Simulation summary

1. C9H11Cu2N15 (P-1), (001) surface, ending in HN over N: r2SCAN+rVV10 occupied surface-state level above the bulk VBM 0.26 eV, scalar surface stress ½ Tr f (positive if tensile) -0.1 N/m
2. 27R-SiC (R3m), N on C's site, site 3a at 0 0 0.47: r2SCAN with HSE06 band edges (0/1+) donor level above the valence band 2.86 eV, donor ionization energy (0/1+) 0.06 eV [measured: SiC (27R, R3m): defect level below the conduction band = 0.03 eV (single crystal, for N, donor, thermal ionization energy at nitrogen concentration about 3e18 cm-3)]
3. MgSe2O5 (Pbcn), N on O's site, site 4c at 0 0.43 0.25: r2SCAN with HSE06 band edges no. of unpaired electrons for defect charge +1 0.00, no. of unpaired electrons for defect charge 0 1, no. of unpaired electrons for defect charge -1 0.00
4. orthorhombic La<sub>4</sub>Pt<sub>2</sub>Bi (001) (Cmcm), top layer La, then Pt: r2SCAN meta-GGA workfunction 2.60 eV
5. trigonal Sr<sub>3</sub>ZnTa<sub>2</sub>O<sub>9</sub> (0001) (P-3m1), top layer half a layer of Zn, then Sr, from the bulk band edges: r2SCAN meta-GGA ionization energy 4.84 eV
6. orthorhombic Mg<sub>2</sub>CdSeS<sub>2</sub> (Cmc2<sub>1</sub>), nitrogen atom occupying a sulfur lattice site (NS): r2SCAN+rVV10 with HSE06 band edges acceptor ionization energy (1−/0) 0.87 eV, (1−/0) acceptor level below the conduction band 2.57 eV
7. β-OsP<sub>4</sub> (11-2), top layer 2 P, then 3 P, from the bulk band edges: r2SCAN meta-GGA ionization energy 5.75 eV
8. monoclinic CuCdAlTe<sub>3</sub> (Cm), magnesium atom occupying a copper lattice site (MgCu), growth conditions giving the lowest defect formation energy: r2SCAN+rVV10 with HSE06 band edges defect formation enthalpy with the Fermi energy at midgap 0.72 eV
9. monoclinic Sc<sub>2</sub>Se<sub>3</sub> (C2/m), magnesium atom occupying a scandium lattice site (MgSc), Wyckoff position 2d (0, 0.5, 0.5): HSE06 hybrid DFT acceptor ionization energy (1−/0) 0.01 eV, (1−/0) acceptor level below the conduction band 1.39 eV
10. LuNbO4 (P2/c), W on Nb's site: r2SCAN with HSE06 band edges (remark: further charges may be stable) zero-phonon line (ZPL) for hole capture at q = 0 3.72 eV, lattice reorganization energy λ (h⁺ capture, initial q = 0) 0.86 eV, average phonon energy ⟨ħω⟩ for hole trapping at a defect of charge 0 84 meV, lower bound on the HR factor for hole capture at charge 0 10.3, classical activation energy for non-radiative capture of a hole by the defect with charge 0 2.37 eV, peak photon energy emitted if hole capture by the 0 charge state is radiative 2.86 eV
11. hexagonal La<sub>2</sub>O<sub>3</sub> (P-3m1), defect pair of a lanthanum vacancy defect and the hydrogen interstitial (Vac<sub>La</sub>–H<sub>i</sub>): HSE06 hybrid DFT (remark: shallow levels aren't counted) minimum stable charge -4 e
12. AgFe2Mo3O12 (P-1): r2SCAN+U shortest Mo–O bond length 1.73 Å, shortest Fe–O bond length 1.97 Å, shortest Ag–O bond length 2.25 Å